DFT results

substitutionally Sb-doped MgZnO<sub>2</sub> (Pmc21, 12.5% of Mg sites, 2.6×10²¹ cm⁻³) (ordered alloy, periodic array of neutral dopants, at the undoped r2SCAN lattice, site symmetry m, no spin-orbit coupling) was studied in HSE06 on r2SCAN geometries (remark: not checked against measurements; the host is distorted throughout the cell; another form is close in energy, and other methods may prefer it), where its v<sub>doped</sub>/v<sub>undoped</sub> (conduction band velocity, supercell folding corrected, at the filling level for one electron per dopant) equals 0.57, its conduction-band unfolding weight at the nominal Fermi energy for one electron per impurity equals 65 %, its fraction of conduction-band weight on antimony at the level one electron per dopant would fill to equals 23 % and its site-projected conduction-band weight (replaced atom, before doping, at the level reached with one electron per dopant) equals 1.1 %.

The reaction SiCl4 → SiCl3* + Cl* (dissociative adsorption) on bare α-Al2O3(0001) (1.37 nm² cell) was studied in transition-state theory on HSE06-D3(BJ)//r2SCAN+rVV10 (remark: r2SCAN+rVV10 missed its lab check on barriers), where its log10(r/s⁻¹) per free site from the gas at 1 Torr and 100 °C equals 1.9, its log10(r/s⁻¹) per free site from the gas at 1 Torr and 200 °C equals 1.8, its log10(r/s⁻¹) per free site from the gas at 1 Torr and 300 °C equals 1.7, its log10(r/s⁻¹) per free site from the gas at 1 Torr and 400 °C equals 1.6, its log10 surface reaction rate constant (s⁻¹, from the adsorbed state, 100 °C) equals 2.0 and its log10 surface reaction rate constant (s⁻¹, from the adsorbed state, 200 °C) equals 4.1.

Within r2SCAN+rVV10 on rescaled r2SCAN geometries, B at an interstitial site in TiSi<sub>2</sub> (space group Cmcm) (most stable site, B next to 3 Si and 2 Ti, B taken from B2H6 with release of H2) (remark: not checked against measurements) is found to have a solution energy E<sub>sol</sub> excluding zero-point energy of 2.37 eV and a ZPE-corrected solution energy (ZPE from r2SCAN) of 2.06 eV.

Within r2SCAN+rVV10//rev-vdW-DF2, TaCp2N adsorbed on N-terminated ε-TaN(10-11) (remark: the same calculation in rev-vdW-DF2 missed its lab check; an adsorbate's ring lies on the surface, and has nearly left its metal) is found to have a formation energy (reference phases: Ta(s), CH<sub>4</sub>(g), NH<sub>3</sub>(g), H<sub>2</sub>(g)) of 8.00 eV.

Si_N near the Si<sub>3</sub>N<sub>4</sub>/GaN heterointerface on the polar faces (3.9 Å into the GaN from interface 1, the Ga face, (0001), of GaN against Si3N4) was studied in HISS (remark: one site in one model; includes a wider rearrangement of the stack; the same calculation in HSE06 missed its lab check), where its E(+3/+2) − E<sub>V</sub>, with E<sub>V</sub> of GaN equals 2.69 eV and its E(+2/-1) − E<sub>V</sub>, with E<sub>V</sub> of GaN equals 2.63 eV.

Co on the Si site in sinoite (Si<sub>2</sub>N<sub>2</sub>O) (charge 0, spin 5/2, about C1 symmetry, nucleus: Co with 1 O at 1.78 Å and 3 N at 1.81 to 1.84 Å, part of the defect and with the most spin) was studied in DD-PBE0 on HSE06 geometries (remark: not checked against measurements), where its quadrupolar coupling constant C<sub>Q</sub> of ⁵⁹Co equals 50.7 MHz.

Within r²SCAN, Se on the O site in MgAl<sub>2</sub>O<sub>4</sub> spinel (space group Fd-3m) is found to have a minimum Se–O interatomic distance in charge state +4 of 1.84 Å, a selenium displacement from the lattice site in the +4 charge state of 1.24 Å, a minimum Se–Al interatomic distance in charge state +1 of 2.38 Å and a selenium displacement from the lattice site in the +1 charge state of 0.58 Å.

Within optB88-vdW//rev-vdW-DF2, the dissociation of SiH<sub>3</sub>CH<sub>3</sub>* into CH<sub>3</sub>* and SiH<sub>3</sub>* on the Si-terminated NiSi<sub>2</sub>(111) slab precovered by PF<sub>3</sub> at 1.7 per nm² (1.15 nm² cell) (remark: the same calculation in rev-vdW-DF2 missed its lab check on clean surfaces' barriers; an adsorbed state may be short-lived) is found to have a reverse activation energy relative to the separately adsorbed products of 2.60 eV.

Within r2SCAN+rVV10//rev-vdW-DF2, the reaction Ni(EtCp)2* + H* → Ni(EtCp)* + EtCpH* on Ni(111) (EtCpH: 1-ethylcyclopentadiene) (remark: the same calculation in rev-vdW-DF2 missed its lab check; the path may rise further; only an estimate, as no saddle converged) is found to have an activation energy E<sub>a</sub> (reference: reactants adsorbed separately) of 0.27 eV.

N on C's site at the C core of the 90° Shockley partial in SiC (space group F-43m) (Burgers vector 1/6⟨112⟩, line along ⟨110⟩, glide plane (111), core structure: glide set, with the double-period reconstruction, one defect per 12.3 Å of line) was studied in r²SCAN (remark: not checked against measurements), where its charge transition level ε(+1/0) at the dislocation core, relative to the bulk VBM equals 1.24 eV and its charge transition level ε(0/-1) at the dislocation core, relative to the bulk VBM equals 1.52 eV.

Within r2SCAN on HSE06 geometries, La on the Hf site next to Cu at an interstitial site in monoclinic HfO<sub>2</sub> (charge +1, spin 1/2, about C1 symmetry, nucleus: O with 1 Cu at 1.92 Å and 3 Hf at 2.13 to 2.21 Å, 1.92 Å from the atom with the most spin) (remark: in a test radical the isotropic part was over 25% off the all-electron value) is found to have an isotropic ¹⁷O HFCC of -44.2 MHz and a ¹⁷O dipolar hyperfine coupling T (A∥ = a<sub>iso</sub> + 2T) of -19.0 MHz.

A Zn atom (bonded to 4 O; 3.08 Å from the defect) at an O vacancy (charge +2; the missing O was bonded to 2 In and 2 Zn; nearest metals Zn at 2.2 Å, Zn at 2.7 Å, In at 2.8 Å, In at 3.0 Å and Zn at 3.1 Å) in amorphous In-Zn-O with In:Zn = 1:2 was studied in r²SCAN (remark: such values missed their lab check; a learned potential made the glass), where its ⁶⁷Zn C_Q equals -17.0 MHz and its asymmetry parameter η of the electric field gradient tensor equals 0.84.

A freestanding 0.79-nm-thick (0001)-oriented thin film of Co (space group P6<sub>3</sub>/mmc) (4 atomic layers, with 9.6 N atoms/nm² adsorbed in an ordered layer on the top face) was studied in PBEsol (remark: a lower magnetic state may have been missed), where its largest atomic moment, m<sub>max</sub> equals 1.70 μ_B, its lowest signed atom-resolved magnetic moment (positive along the largest moment) equals -0.04 μ_B and its net magnetic moment per 9-atom cell (sum of atomic moments) equals 11.23 μ_B.

Within HSE06, Zr on Ga's site in Ga3AlP4 (space group P-43m) (an ordered alloy) (remark: this method missed its lab check) is found to have a max. stable charge state q of 1 e.

Within HISS + transition-state theory with a kT/h prefactor, O vacancy in the vicinity of the a-SiO<sub>2</sub>/a-Al<sub>2</sub>O<sub>3</sub> interface (0.5 Å into the amorphous Al2O3 from interface 2, total charge +1, reaction: H in the O vacancy → the vacancy + H on a nearby anion) (remark: one path at one site in one model; not checked against measurements) is found to have a common logarithm of the forward rate coefficient in s⁻¹, with zero-point correction, at 125 °C of -19.1, a common logarithm of the forward rate coefficient in s⁻¹, with zero-point correction, at 400 °C of -5.8, a decadic logarithm of the ZPVE-corrected rate constant of the reverse reaction in s⁻¹ at 125 °C of -3.4 and a decadic logarithm of the ZPVE-corrected rate constant of the reverse reaction in s⁻¹ at 400 °C of 3.5.

Solute Pd atoms in RhAl (space group Pm-3m) (rich limits set by the pure elements or spontaneous vacancies, ignoring other compounds) was studied in optB86b-vdW on r2SCAN geometries (remark: the same calculation in r2SCAN missed its lab check; may not be converged with the cell's size; this route is in doubt), where its equilibrium activation energy for diffusion by the Al vacancy mechanism, relative to its most stable site (Rh-rich limit) equals 3.04 eV and its equilibrium E<sub>a</sub> for Al-vacancy-assisted diffusion from the ground-state site, Al-rich equals 7.37 eV.